First-principles data

Task: estimate the HSE06-D3(BJ)//r2SCAN+rVV10 result for the etch step (*Si)SiCl3 + *Si-Cl → *Si-*Si + SiCl4(g), where the two that stay were already bonded before the step (SiCl4 leaving, with a neighbour's Cl; once the site has reacted with 2 Cl2; Ge in place of one of the site's Si neighbours) on Si(100) 2×1 with both atoms of every dimer bearing one Cl (1.18 nm² cell) (remark: r2SCAN+rVV10 missed its lab check on barriers; includes the strain of a crowded layer; other bonds change too).
Answer: forward barrier measured from an intermediate 0.69 eV and E_a,rev (from the adsorbed products) 1.47 eV